Computed values

Compound	System	Functional	Remark	Thermochemical threshold energy at 0 K [eV]
electron-attachment-induced cleavage of vapor-phase Sn(O)H into neutral SnO and the atomic hydrogen anion	-	CCSD(T)//ωB97X-D3(BJ)	not checked against measurements	-0.13
dissociative attachment (e + WI → W + I⁻, gas phase)	-	PBE0-D3(BJ)//ωB97X-D3(BJ)	not checked against measurements; a ground state's spin is unsure	-0.06
electron-attachment-induced cleavage of vapor-phase ReO3F into neutral ReO3 and the atomic fluorine anion	-	r²SCAN-D4//ωB97X-D3(BJ)	not checked against measurements	2.36
electron-attachment-induced cleavage of vapor-phase MoCl3I into neutral MoCl2I and the atomic chlorine anion	-	r²SCAN-D4//ωB97X-D3(BJ)	not checked against measurements	0.13
gas-phase dissociative ionization e⁻ + acac → CH3CCHC(O)CH3⁺ + O + 2 e⁻	parent molecule: the neutral radical of the acetylacetonato ligand	r²SCAN-D4//ωB97X-D3(BJ)	not checked against measurements	12.90
gas-phase DEA reaction GeHBr2 + e⁻ → GeHBr⁻ + Br	-	PBE0-D3(BJ)//ωB97X-D3(BJ)	not checked against measurements	0.72
gas-phase dissociative ionization e⁻ + AsH2(OMe) → AsH(OMe) + H⁺ + 2 e⁻	-	B2GP-PLYP-D3(BJ)//ωB97X-D3(BJ)	not checked against measurements	16.45
the gas-phase dissociative ionization e⁻ + NbF5(AsH3) → NbF5 + AsH3⁺ + 2 e⁻	-	r²SCAN-D4//ωB97X-D3(BJ)	not checked against measurements	10.06
gas-phase DEA reaction AsH2Br + e⁻ → AsHBr⁻ + H	-	ωB97M-V//ωB97X-D3(BJ)	not checked against measurements	1.31
gas-phase dissociative ionization e⁻ + SiMe3(NH2) → SiMe2(NH2) + CH3⁺ + 2 e⁻	-	ωB97M-V//ωB97X-D3(BJ)	not checked against measurements	13.70
Bi(NH2)⁻ formation through loss of neutral NH2 in DEA to gaseous Bi(NH2)2	-	PBE0-D3(BJ)//ωB97X-D3(BJ)	not checked against measurements	0.97
gas-phase ion-pair formation e⁻ + ZnMe2(PMe3) → ZnMe(PMe3)⁺ + CH3⁻ + e⁻	-	B2GP-PLYP-D3(BJ)//ωB97X-D3(BJ)	not checked against measurements	7.44